Ga₄Se₃S [No. 8], two-dimensional crystal, 1 layer by r2SCAN+D3(BJ) (remark: doubtful) => electron affinity χ 3.55 eV